## ScOs2 (P63/mmc)
vdW-DF3-opt2 results
spin moment of Os: 0.00 μB